formula	symmetry	system	method	remark	result
Zn3Be3S4Te2	P3m1, No. 156	+0.75% isotropic strain within the (0001) plane	r2SCANh	-	theoretical lowest direct band-gap energy E_dir 2.421 eV
Rb2Ag2HfS4	C222	-	evGW0@PBEsol	-	theoretical lowest direct band-gap energy E_dir 3.619 eV
BaGeS2O8	R-3m	-	r2SCAN0	-	theoretical lowest direct band-gap energy E_dir 6.455 eV
HfRb4S4	I-42m, No. 121	pressure: 4 GPa	HSE06	-	theoretical lowest direct band-gap energy E_dir 4.065 eV
LiNbO2	P63/mmc	+3% uniaxial strain along [1-100], other dimensions held	B3PW91	-	theoretical lowest direct band-gap energy E_dir 2.577 eV
AgK5O2Se	P4/mmm, No. 123	-2% [001] uniaxial strain	HISS	-	theoretical lowest direct band-gap energy E_dir 3.428 eV; mh* (harmonic average over directions) 1.569 m_0
AgCuY2Se4	Pm, No. 6	+2.4% isotropic strain within the (001) plane	HSE06	-	theoretical lowest direct band-gap energy E_dir 2.291 eV
AgNa2LiO2	I4/mmm, No. 139	-	LDA	-	theoretical lowest direct band-gap energy E_dir 2.327 eV
CaS2C2O6F6	R-3, No. 148	under biaxial strain of +2.4% in the (0001) plane, other dimensions fixed	evGW@r2SCAN	-	theoretical lowest direct band-gap energy E_dir 11.35 eV
Sn2Pb4Te3Se3	C2/m, No. 12	-	HSE06	-	theoretical lowest direct band-gap energy E_dir 0.529 eV
Mg2Pb5Se2Te5	R3m, No. 160	-	BLYP	-	theoretical lowest direct band-gap energy E_dir 0.808 eV
C7H5P	Pc, No. 7	+1% strain along [010], no Poisson relaxation	r2SCAN0	doubtful: the cell may not be fully relaxed	theoretical lowest direct band-gap energy E_dir 5.061 eV
Te4As3PSe2	Cm, No. 8	fixed Te4As3PS2 cell	MN12-SX	-	theoretical lowest direct band-gap energy E_dir 0.755 eV
Sn4Ge4SeSTe6	Pm, No. 6	under biaxial strain of +2% in the (001) plane, other dimensions fixed	LDA	-	theoretical lowest direct band-gap energy E_dir 0.504 eV
SiCl3	R-3, No. 148	strained +0.75% in shear between [1-100] and [11-20]	HSE06+D3	doubtful: the k-points may have missed a band edge, or a crossing of bands	theoretical lowest direct band-gap energy E_dir 6.592 eV
Al4InN2P3	R3m, No. 160	-1% isotropic strain within the (0001) plane	r2SCAN	-	theoretical lowest direct band-gap energy E_dir 0.163 eV
BAl3P3As	P3m1, No. 156	-	PBEsol+D3	-	theoretical lowest direct band-gap energy E_dir 0.390 eV
ZrLi2Rb2Te4	C222, No. 21	-	HSE06	-	theoretical lowest direct band-gap energy E_dir 2.389 eV; mh* (harmonic average over directions) 0.677 m_0
C6H4Br2O2Se	Pc	-	HSE06+D3	-	theoretical lowest direct band-gap energy E_dir 4.178 eV
C8H7BrO2	P-1, No. 2	-	DSH	-	theoretical lowest direct band-gap energy E_dir 5.009 eV
Ga4TaNb3O16	C2	-	evGW0@r2SCAN	-	theoretical lowest direct band-gap energy E_dir 5.314 eV
AlGaSe3	Cmc21, No. 36	-	HSE06+D3(BJ)	-	theoretical lowest direct band-gap energy E_dir 2.755 eV
TaPb2ScO6	P4/mbm, No. 127	-3% [100] uniaxial strain	HSE06	-	theoretical lowest direct band-gap energy E_dir 2.878 eV; strain energy 9.159 meV atom⁻¹; longitudinal stress in uniaxial tension (+) or compression (−) -7.132 GPa
ordered Mg0.5Hg0.5S	Pmc21, No. 26	-	DD-RSH-CAM	-	theoretical lowest direct band-gap energy E_dir 2.615 eV
Ca4TeSF4	Cmmm, No. 65	+1.2% [010] uniaxial strain	LDA	-	theoretical lowest direct band-gap energy E_dir 2.562 eV
InAl2P2As	P3m1	on the lattice of GaAl2P2As	B3PW91	-	theoretical lowest direct band-gap energy E_dir 2.090 eV
beta-MoSi2	-	-1.5% strain along [11-20], no Poisson relaxation	WC	doubtful: the gap is so narrow that the bands may be crossed or inverted	theoretical lowest direct band-gap energy E_dir 0.544 eV
Zn3HgSSe3	Cm, No. 8	under biaxial strain of +2.4% in the (001) plane, other dimensions fixed	PBEsol	-	theoretical lowest direct band-gap energy E_dir 0.425 eV
Ga2In3BP6	P3m1, No. 156	fixed In3Ga2BAs6 cell	HSE06	-	theoretical lowest direct band-gap energy E_dir 0.431 eV
Ga4In3AlP6Sb2	Pm, No. 6	-	M08-HX	-	theoretical lowest direct band-gap energy E_dir 2.692 eV
SnAl2BaO6	R-3, No. 148	-	HSE06	-	theoretical lowest direct band-gap energy E_dir 5.623 eV; mh* (harmonic average over directions) 1.558 m_0
stannite HgCu2SiTe4	I-42m, No. 121	-2% [100] uniaxial strain	HSE06	-	theoretical lowest direct band-gap energy E_dir 0.857 eV; strain energy 1.496 meV atom⁻¹; longitudinal stress in uniaxial tension (+) or compression (−) -0.771 GPa